Simulation summary

With r2SCAN, we obtain for Pd3In2As(100) [Cmc21, #36] (17.4 Å film) (remark: doubtful: the cells may differ in a second way, such as a distortion that only some of them made, so their differences needn't come from the stated change) a D(E) averaged from about 0.2 eV below to about 0.2 eV above EF of 0.387 states/eV per atom.
Calculations on LaNi4Si2(101) [I4/mcm, #140] (10.3 Å film) with r2SCAN yield a D(E) averaged from about 0.2 eV below to about 0.2 eV above EF of 0.674 states/eV per atom.
With HSE06, we obtain for LaAuAs [P3m1, #156] a D(E) averaged from about 0.2 eV below to about 0.2 eV above EF of 0.504 states/eV per atom and an avg. Fermi velocity vF of 4.548 10⁵ m/s.
Calculations on Au4InSnSb2 [I4/mmm, #139] with HSE06 (remark: doubtful) yield a D(E) averaged from about 0.2 eV below to about 0.2 eV above EF of 0.440 states/eV per atom.